First-principles data

[r²SCAN] GaPt₇Ca₂P₃ (F222), S incorporated on the P sublattice (SP) (4-fold site), site fraction 1/12: substitutional energy = 0.19 eV